crystal  symmetry  theory  remark  electronic DOS in a window of about ±0.4 eV centered on the Fermi energy [states/eV per atom]
Nb4KO5F  P4/mmm  WC  -  0.238
Cr2CGe MAX phase  P6_3/mmc  DFT-LDA  -  0.987
AlNi12GeSi2  I4/mmm  DFT (PBEsol)  doubtful  0.644
AgSc2GeN4  P-6m2  DFT-LDA  doubtful  0.226